First-principles data

Q: What does DFT-PBEsol give for ZnSnSSe (space group Cm, no. 8) (remark: without LO-TO splitting)?
A: The maximum zone-center phonon frequency (no LO-TO splitting) is 338 cm-1.

Task: estimate the rVV10 result for F (space group Fmmm, no. 69) (at 1 GPa) (remark: without LO-TO splitting).
Answer: maximum zone-center phonon frequency (no LO-TO splitting) 917 cm-1

Q: What does PET-OMAD-S (machine-learned potential) give for Ba2CdSeO6 (space group Fm-3m, no. 225) (remark: without LO-TO splitting)?
A: The maximum zone-center phonon frequency (no LO-TO splitting) is 675 cm-1.

Task: estimate the PET-OMAD-S (machine-learned potential) result for BeHg4Se5 (space group I-4, no. 82) (remark: without LO-TO splitting).
Answer: maximum zone-center phonon frequency (no LO-TO splitting) 445 cm-1

Q: What does r2SCAN+rVV10 give for Mo4S2Se5Te (space group P3m1, no. 156) (remark: without LO-TO splitting)?
A: The maximum zone-center phonon frequency (no LO-TO splitting) is 373 cm-1.

Task: estimate the DFT-PBEsol result for Ba2WO5 (space group Pnma, no. 62) (+3% uniaxial strain along [001]) (remark: without LO-TO splitting).
Answer: maximum zone-center phonon frequency (no LO-TO splitting) 828 cm-1

Task: estimate the DFT-PBEsol result for NbRh2Cu (space group Fm-3m, no. 225) (remark: without LO-TO splitting).
Answer: maximum zone-center phonon frequency (no LO-TO splitting) 214 cm-1

Task: estimate the DFT-PBEsol result for HfGeSi2O8 (space group Immm) (remark: without LO-TO splitting).
Answer: maximum zone-center phonon frequency (no LO-TO splitting) 910 cm-1

Q: What does MACE-MPA-0 (machine-learned potential) give for Ga5N2P2As (space group Imm2, no. 44) (remark: without LO-TO splitting)?
A: The maximum zone-center phonon frequency (no LO-TO splitting) is 412 cm-1.

Task: estimate the SevenNet-l3i5 (machine-learned potential) result for FeCo2Pt (space group P4/mmm, no. 123) (remark: without LO-TO splitting).
Answer: maximum zone-center phonon frequency (no LO-TO splitting) 240 cm-1

Q: What does DFT-HSE06 give for Ag2Au (space group I4/mmm) (+3% biaxial strain in the (001) plane) (remark: without LO-TO splitting)?
A: The maximum zone-center phonon frequency (no LO-TO splitting) is 141 cm-1.

Q: What does HSE03 give for BaSrPtGa (space group R3m, no. 160) (at 2 GPa) (remark: without LO-TO splitting)?
A: The maximum zone-center phonon frequency (no LO-TO splitting) is 189 cm-1.

Q: What does PET-OMat-S (machine-learned potential) give for Co2NiCdN (space group P4/mmm, no. 123) (remark: without LO-TO splitting)?
A: The maximum zone-center phonon frequency (no LO-TO splitting) is 527 cm-1.

Task: estimate the DFT-r2SCAN result for CdHfO3 (space group R-3, no. 148) (+2.4% biaxial strain in the (10-10) plane) (remark: without LO-TO splitting).
Answer: maximum zone-center phonon frequency (no LO-TO splitting) 641 cm-1

Task: estimate the DFT-PBEsol result for Li3NbO4 (space group I4/mmm, no. 139) (remark: without LO-TO splitting).
Answer: maximum zone-center phonon frequency (no LO-TO splitting) 685 cm-1

Q: What does DFT-HSE06 give for MnGe (space group P6/mmm, no. 191) (on the lattice of MnSn) (remark: without LO-TO splitting)?
A: The maximum zone-center phonon frequency (no LO-TO splitting) is 242 cm-1.

Task: estimate the CHGNet 0.3.0+D3(BJ) (machine-learned potential) result for BaNiF6 (space group R-3, no. 148) (remark: without LO-TO splitting).
Answer: maximum zone-center phonon frequency (no LO-TO splitting) 557 cm-1

Q: What does HSE06+D3 give for C2F4 (space group P21/c) (remark: without LO-TO splitting)?
A: The maximum zone-center phonon frequency (no LO-TO splitting) is 1949 cm-1.

Task: estimate the DFT-PBEsol result for NaBHfO4 (space group I-4, no. 82) (remark: without LO-TO splitting).
Answer: maximum zone-center phonon frequency (no LO-TO splitting) 936 cm-1

Q: What does r2SCAN+D3(BJ) give for CF4 phase II (at 2 GPa) (remark: without LO-TO splitting)?
A: The maximum zone-center phonon frequency (no LO-TO splitting) is 1302 cm-1.

Q: What does DFT-HSE06 give for FeCo2PdN (space group P4/mmm, no. 123) (+2.25% shear strain between [110] and [001]) (remark: doubtful: the differences between the cells may be largely numerical noise or rounding; without LO-TO splitting)?
A: The maximum zone-center phonon frequency (no LO-TO splitting) is 688 cm-1.

Q: What does DFT-PBEsol give for V2PtC (space group R3m, no. 160) (remark: without LO-TO splitting)?
A: The maximum zone-center phonon frequency (no LO-TO splitting) is 746 cm-1.

Task: estimate the DFT-PBEsol result for Hf4ZnC2P (space group P-6m2, no. 187) (remark: without LO-TO splitting).
Answer: maximum zone-center phonon frequency (no LO-TO splitting) 560 cm-1

Task: estimate the MACE-MPA-0 (machine-learned potential) result for LaCoBN (space group P4/nmm, no. 129) (remark: without LO-TO splitting).
Answer: maximum zone-center phonon frequency (no LO-TO splitting) 837 cm-1